Computed values

Within LAK on r2SCAN geometries, a Zn atom (bonded to 5 O; to 4 O without the defect; 3.90 Å from the defect) at interstitial H (charge -1; as a hydroxyl; nearest metals Zn at 2.4 Å, Zn at 2.6 Å, In at 2.8 Å, In at 2.8 Å and In at 2.9 Å) in InGaZnO4 (amorphous) (remark: such values missed their lab check; a learned potential made the glass; it may ionize in a larger cell; metals trap two of the electrons, and in HSE06 such forms are almost never as stable as charge +1) is found to have a C_Q (e²qQ/h) of ⁶⁷Zn of -20.7 MHz.